DFT results

- amorphous gallium zinc oxide with an atomic Ga:Zn ratio of 5:1, O atom (bonded to 2 Ga and 1 Zn at 1.81 to 1.96 Å), quenched, defect-free, sample ID 5: r2SCAN with semicore states (remark: such values missed their lab check; a learned potential made the glass) ¹⁷O quadrupolar coupling constant C_Q 4.81 MHz
- gas-phase ligand exchange SiH(N(CH3)2)3 + Al(CH3)3 → SiH(CH3)(N(CH3)2)2 + Al(N(CH3)2)(CH3)2: ωB97X-D3(BJ) distance between the Si and N atoms of the reacting bond in the first reactant 1.72 Å, Mayer bond order of the reacting Si-N bond in the first reactant 1.14, Hirshfeld stockholder charge of the first reactant's silicon atom 0.41 e, Al–C bond length (reacting bond, second reactant) 1.96 Å, second-reactant Mayer bond order for the Al–C bond that undergoes reaction 1.05, Hirshfeld charge on Al in the second reactant 0.59 e
- CHOH* on CH3-precovered Ru(0001), 5.9 CH3 nm⁻², A = 1.02 nm²: rev-vdW-DF2 (remark: an adsorbed state may be short-lived) d_min(C–Ru), adsorbate C to surface Ru 2.04 Å, d_min(O–Ru), adsorbate O to surface Ru 2.23 Å, adsorbate C–H bond length 1.11 Å, adsorbate C–O bond length 1.48 Å, adsorbate O–H bond length 0.98 Å
- amorphous 5:1:6 indium-gallium-zinc oxide, O atom (bonded to 1 In and 3 Zn; 2.11 Å from the defect) at interstitial H (charge +1; as a hydroxyl; nearest metals Zn at 2.5 Å, Zn at 2.5 Å, Zn at 2.5 Å, Zn at 2.6 Å and Zn at 2.8 Å): DFT (r2SCAN) (remark: such values missed their lab check; a learned potential made the glass; includes a lasting rearrangement of the glass) ¹⁷O quadrupolar coupling constant C_Q -2.09 MHz, EFG asymmetry parameter η 0.65
- alpha-Al2O3 [R-3c], Mn on Al's site, charge +1, spin 3/2, about C3 symmetry, nucleus: O with 3 Al at 1.88 to 2.02 Å and 1 Mn at 1.92 Å, 1.92 Å from the atom with the most spin, mean of 3 alike: DD-PBE0 on HSE06 geometries isotropic ¹⁷O hyperfine constant A_iso 0.61 MHz, anisotropic ¹⁷O hyperfine coupling constant b (A∥ = a + 2b) 2.82 MHz, ∫(ρ↑ − ρ↓) dV over the atom's Voronoi cell -0.019 electrons
- hydroxylated hexagonal La2O3(0001) surface at a coverage of 10.0 OH nm⁻², surface O atom (bonded to 4 La; 3.1 Å below the adsorbate-free surface's top heavy atom) beside intact adsorbed HCOOH, coverage 0.83 × 10¹⁴ cm⁻²: PBEsol ΔSCF on r2SCAN+rVV10 geometries (remark: its lab check passed, but had no case like this; one of several forms of this termination; the surface is metastable, as it has a lower form; the substrate's O line converged slowly; at best metastable, as a reacted form is lower; a bond of the surface opens; a little less sure, as it converged slowly) binding energy offset of the oxygen 1s photoemission peak from the substrate's own peak -0.29 eV
- amorphous-phase InGaZnO4, reaction In-O + H2S → In-SH + H-O of one molecule with one In-O bond, for one 2.19 Å In–O linkage taken as typical, its attacked In having 6 bonds to O and its outgoing O bridging 4 In at 108°, 112° and 139° to the linkage: rev-vdW-DF2 on r2SCAN+rVV10 geometries (remark: barely checked against measurements; a learned potential made the glass; other bonds change too; probably about 0.2 eV too low, to judge by coupled cluster on molecules; the search is unsure in glasses with a metal; the attacked bond doesn't fully break) E(TS) − E(free molecule) − E(empty glass) 2.85 eV, barrier to reaction from the molecule's energetically most favourable state beside the bond 0.32 eV
- amorphous indium gallium oxide with an atomic In:Ga ratio of 1:2, O atom (bonded to 3 Ga; 3.16 Å from the defect) at an O vacancy with two H 3.5 and 4.1 Å away (charge 0; as two H on metals; the missing O was bonded to 1 In and 2 Ga; the metals nearest to the vacant site are Ga at 2.0 Å, In at 2.0 Å, Ga at 2.3 Å, In at 3.0 Å and In at 3.5 Å): DFT (r2SCAN) (remark: such values missed their lab check; a learned potential made the glass) ¹⁷O quadrupolar coupling constant C_Q 3.75 MHz, EFG asymmetry parameter η 0.48